First-principles data

crystal; space group; case; measured; theory; remark; enthalpy of formation [eV/atom]
BaSr₂Sn₃O₉; P3̄m1; -; -; PBE; -; -2.18
3R-NbSe₂; -; 2D slab, 1L; -; r2SCAN; doubtful: it includes the strain energy of another functional's geometry; -0.97
1T-TaS₂; -; 2D slab, 1L; -; rev-vdW-DF2; doubtful: it includes the strain energy of another functional's geometry; -1.10
4H-SiC; P6₃mc; -; formation enthalpy = -66.6 kJ/mol (4H); MACE-MPA-0 (machine-learned potential); -; -0.28